Computed values

BrPtSr2 in P21/m, No. 11
functional: r²SCAN+rVV10
average net Bader charge per Sr atom: 1.36 e
average net Bader charge per Pt atom: -1.81 e
average net Bader charge per Br atom: -0.90 e

Co2MnTe3 in P21/m
functional: r²SCAN+rVV10
average net Bader charge per Co atom: 0.11 e
average net Bader charge per Mn atom: 0.84 e
average net Bader charge per Te atom: -0.36 e

In4NiSc5 in P4/mmm, No. 123
functional: r2SCAN meta-GGA
average net Bader charge per Sc atom: 1.32 e
average net Bader charge per Ni atom: -1.72 e
average net Bader charge per In atom: -1.23 e

Ag5SnZn2 in I4/mmm, No. 139
functional: r2SCAN meta-GGA
average net Bader charge per Ag atom: -0.17 e
average net Bader charge per Zn atom: 0.26 e
average net Bader charge per Sn atom: 0.31 e

C8H11BO4 in P-1
functional: r²SCAN+rVV10
average net Bader charge per C atom: 0.15 e
average net Bader charge per H atom: 0.16 e
average net Bader charge per B atom: 2.30 e
average net Bader charge per O atom: -1.31 e

C3N3S2Zr8 in P-3m1, No. 164
functional: r2SCAN meta-GGA
average net Bader charge per Zr atom: 1.88 e
average net Bader charge per C atom: -2.08 e
average net Bader charge per N atom: -1.98 e
average net Bader charge per S atom: -1.42 e

TaAl3 in I4/mmm
functional: r2SCAN meta-GGA
average net Bader charge per Ta atom: -1.19 e
average net Bader charge per Al atom: 0.40 e

CHf3Te in Cmcm, No. 63
functional: r2SCAN meta-GGA
average net Bader charge per Hf atom: 1.31 e
average net Bader charge per C atom: -2.31 e
average net Bader charge per Te atom: -1.61 e

Ag3Ga4InSr2 in P-4m2, No. 115
functional: r2SCAN meta-GGA
average net Bader charge per Sr atom: 1.40 e
average net Bader charge per Ag atom: -0.68 e
average net Bader charge per In atom: -0.07 e
average net Bader charge per Ga atom: -0.17 e

Ca3AlAs3 in Cmce
functional: r²SCAN+rVV10
average net Bader charge per Ca atom: 1.44 e
average net Bader charge per Al atom: 1.97 e
average net Bader charge per As atom: -2.10 e

Am4SSe7 in P1, No. 1
functional: r2SCAN meta-GGA
average net Bader charge per Am atom: 1.61 e
average net Bader charge per Se atom: -0.75 e
average net Bader charge per S atom: -1.22 e

C6H3Cl2OTl in P21/c, No. 14
functional: r²SCAN+rVV10
average net Bader charge per Tl atom: 0.76 e
average net Bader charge per H atom: 0.07 e
average net Bader charge per C atom: 0.14 e
average net Bader charge per O atom: -1.25 e
average net Bader charge per Cl atom: -0.29 e

Ba3P2Pd2 in Immm, No. 71
functional: r²SCAN+rVV10
average net Bader charge per Ba atom: 1.24 e
average net Bader charge per Pd atom: -0.60 e
average net Bader charge per P atom: -1.27 e

F19Li3Zr4 in P-1, No. 2
functional: r2SCAN meta-GGA
average net Bader charge per Li atom: 0.93 e
average net Bader charge per Zr atom: 2.90 e
average net Bader charge per F atom: -0.76 e

La4Zn3In5 in Pm
functional: r2SCAN meta-GGA
average net Bader charge per La atom: 1.34 e
average net Bader charge per Zn atom: -0.54 e
average net Bader charge per In atom: -0.75 e

Hf2V2Ru in I4/mmm
functional: r2SCAN meta-GGA
average net Bader charge per Hf atom: 1.11 e
average net Bader charge per V atom: -0.22 e
average net Bader charge per Ru atom: -1.78 e